Computed values

| formula | symmetry | system | theory | remark | result |
|---|---|---|---|---|---|
| SiH3SiH2 adsorbed on Co/Si-terminated CoSi(100) precovered with 2.6 acac per nm² | - | 1.56 nm² cell, acac: acetylacetonate | rev-vdW-DF2 | - | shortest Si–Co bond length between adsorbate and surface 2.26 Å; minimum Si-Si bond length between adsorbate and surface 2.73 Å; shortest H–Co bond length between adsorbate and surface 1.54 Å; d$_{max}$(Si-H) within the adsorbate 1.82 Å; length of the Si–Si bond in the adsorbed state 2.40 Å |
| a Si dangling bond (backed by three O) near the interface of SiO2 on Si(001) | - | 3.1 Å into the amorphous SiO2 from interface 1, total charge 0, reaction: Si• + H2O → Si-OH + H | r2SCAN + harmonic transition-state theory | one path at one site in one model; the bonds that change differ from those named; the released atom ends up bonded, not free; only H's modes are counted; no tunnelling; not checked against measurements | KIE (k$_H$/k$_D$) of the reverse reaction at 125 °C 3.4; KIE (k$_H$/k$_D$) of the reverse reaction at 400 °C 2.1 |
| InGaZnO4 | P2/m | Hf on In's site next to W on In's site, with its cations ordered, on the In site with 6 O neighbours at a mean 2.19 Å and the In site with 6 O neighbours at a mean 2.19 Å, net spin 1 μB at charge +3 and 2 μB at charge +2, in a metastable form at charge +3 | HISS + one-dimensional multiphonon theory with HSE06 coupling | the pair isn't bound at some charges; from an extrapolated curve; other routes probably dominate; such values missed their lab check badly, and real capture can be far faster | electron capture cross-section σ$_n$ at room temperature via direct multiphonon emission, defect charge q = +3 before capture 1.2e-15 cm² |
| the aqueous cleavage of the Ge-N bond of GeF3-NHGe(OH)3 (a cluster model of the oxidised surface of a nitride of Ge) by OH⁻ | - | 3 further explicit waters, etchant at 1 mol/L, associative path | ωB97M-V/SMD//B3LYP-D4 | this method missed its lab check | Gibbs free energy of the fifth transition state (Ge–N bond cleavage) relative to the separated reactants at 25 °C -104.1 kJ/mol; ΔG$_{PC}$ relative to isolated reactants (T = 25 °C) -120.5 kJ/mol |
| arsenic triselenide (As$_2$Se$_3$) | C2/m | Er atom occupying an As lattice site (ErAs), on the 4i site with 6 Se neighbours at a mean 2.68 Å | HSE06 | this charge state isn't settled | nearest-neighbour Er–Se distance, charge state 0 2.78 Å; erbium displacement from the lattice site in the 0 charge state 0.19 Å; nearest-neighbour Er–Se distance, charge state -2 2.76 Å; erbium displacement from the lattice site in the -2 charge state 0.23 Å |
| gaseous Zr(NHtBu)(OMe)3 | - | name: (tert-butylamido)trimethoxozirconium | B2GP-PLYP-D3(BJ)//ωB97X-D3(BJ) | not checked against measurements; the ion is at best metastable | AEA -0.53 eV; E(neutral) − E(anion) at the anion's equilibrium geometry 0.47 eV |
| amorphous multicomponent oxide with In, Ga and Zn cations in a mole ratio of 1:1:4 | - | O atom (bonded to 1 In and 2 Zn; 2.88 Å from the defect) at an O vacancy holding one H (charge -1; as H on metal; the missing O was bonded to 1 Ga and 2 Zn; nearest metals Zn at 1.4 Å, Ga at 1.8 Å, Zn at 2.0 Å, Zn at 3.4 Å and In at 3.6 Å) | HSE06 on r2SCAN geometries | such values missed their lab check; a learned potential made the glass; it may ionize in a larger cell; metals trap two of the electrons, and in HSE06 such forms are almost never as stable as charge +1 | C_Q (e²qQ/h) of ¹⁷O 5.12 MHz |
| Cl on O's site in amorphous In-Ga oxide (In:Ga = 3:1) | - | - | r²SCAN | a learned potential made the glass; not checked against measurements; the sites that gave a value needn't be typical; some of the neutral vacancies are shallow in r2SCAN, and may ionise in a larger cell | standard deviation over sites of the Fermi level, counted upwards from the conduction band minimum, at which the ion takes two electrons and parts into a neutral O vacancy and a distant ion (charge +1) 0.25 eV |
| clean (110) surface of InAs | - | reaction TiCl4 → TiCl3* + Cl* (dissociative adsorption), 1.57 nm² cell | r2SCAN+rVV10 | this method missed its lab check on barriers | activation barrier relative to the adsorbed state 0.24 eV; transition-state energy relative to the separated reactants -0.80 eV; reverse activation barrier E$_a$(rev) 0.29 eV; overall activation energy, largest rise from any state to a later one 0.24 eV |
| amorphous In-Ga-Zn oxide (In:Ga:Zn = 1:3:6) | - | Zn atom (bonded to 4 O; 3.86 Å from the defect) at an O vacancy with one H 3.6 Å away (charge -1; as H on metal; the missing O was bonded to 4 Zn; the metals nearest to the vacant site are Zn at 1.6 Å, In at 1.6 Å, Zn at 1.9 Å, Zn at 3.3 Å and Zn at 3.5 Å) | r²SCAN | not checked against measurements; a learned potential made the glass; metals trap two of the electrons, and in HSE06 such forms are almost never as stable as charge +1; without the cell's charged background, about 0.2 eV higher per unit of positive charge; with the core hole its sign may differ | initial-state chemical shift of the Zn 1s binding energy from its mean in the defect-free film 0.04 eV; initial-state contribution to the Zn 1s binding energy shift, referenced to the same atom with no defect present -0.03 eV |
| wurtzite zinc oxide | P6$_3$mc | Rh atom occupying a Zn lattice site (RhZn), charge 0, spin 3/2, about C3v symmetry, nucleus: O with 3 Zn at 1.96 Å and 1 Rh at 2.14 Å, 2.14 Å from the atom with the most spin | DD-PBE0 on HSE06 geometries | - | isotropic hyperfine parameter a for ¹⁷O -20.2 MHz; ¹⁷O dipolar hyperfine coupling T (A∥ = a$_{iso}$ + 2T) -4.72 MHz; ¹⁷O quadrupolar coupling constant C$_Q$ -0.26 MHz; atomic spin population (Voronoi partitioning) 0.134 electrons |
| bilayer of GaSe-type Ga2SSe (S-Ga-Ga-Se from the bottom) on ZrS2 sliding from AbC AccA to AbC BaaB stacking | - | sites lettered from the bottom, anions in capitals, strained to a common lattice | r2SCAN+rVV10 | not checked against measurements | a 3.670 Å; biaxial strain in the ZrS$_2$ layer -0.18 %; biaxial strain of the GaSe-type Ga2SSe (S-Ga-Ga-Se from the bottom) layer 0.16 %; magnitude of the electrostatic potential step across a lone GaSe-type Ga2SSe layer on this lattice 0.215 V; change in the electrostatic potential jump, upper minus lower vacuum -39.7 mV; out-of-plane 2D switchable polarisation (magnitude of ΔP$_z$/2) 0.176 pC/m |
| o-hafnium oxide | Pca2$_1$ | F-F pair (FO–FO), charge +1, spin 1/2, on the O site with 3 Hf at a mean 2.10 Å and the O site with 3 Hf at a mean 2.10 Å, about C1 symmetry, nucleus: Hf with 7 O at 2.06 to 2.23 Å, 3.33 Å from the atom with the most spin | HSE06 | hardly checked against measurements for such a metal; this charge is never the stable one; the electron may be partly the host's own; the orbital term is left out, and may be large; the isotropic part lacks core polarization | ¹⁷⁷Hf isotropic hyperfine parameter a$_{iso}$ -9.83 MHz; ¹⁷⁷Hf anisotropic hyperfine parameter b (A∥ = a + 2b) 1.96 MHz |
| cobalt (Co) | P6$_3$/mmc | under a constant hydrostatic tension of 2 GPa, in tension along [0001], other stresses relaxed, stress and strain counted from the hydrostatic state | RPBE | - | Cauchy stress at 1% tensile strain 3.03 GPa; Cauchy stress at 2.5% tensile strain 7.27 GPa; Cauchy stress at 5% tensile strain 13.3 GPa; Cauchy stress at 7.5% tensile strain 18.2 GPa; Cauchy stress at 10% tensile strain 22.3 GPa |
| gaseous CFClBr2 | - | name: dibromochlorofluoromethane | G0W0@ωB97X-D3(BJ)//ωB97X-D3(BJ) | not checked against measurements | ionisation energy of occupied level 11, counted from the highest, degenerate levels grouped 21.6 eV; ionisation energy of occupied level 12, counted from the highest, degenerate levels grouped 25.6 eV; ionisation energy of occupied level 13, counted from the highest, degenerate levels grouped 28.1 eV; ionisation energy of occupied level 14, counted from the highest, degenerate levels grouped 39.4 eV |
| gas-phase ligand exchange (hfac)Ir(CO)$_2$ + N$_2$H$_4$ → Ir(NH$_2$NH)(CO)$_2$ + hfacH | - | Hhfac: hexafluoroacetylacetone (enol), hfac: hexafluoroacetylacetonate | r2SCAN-D4//ωB97X-D3(BJ) | the same calculation in ωB97M-V missed its lab check on activation energies | enthalpy of the singlet transition state for step 1 of 2 relative to the separated reactants at 298 K 40.1 kJ/mol |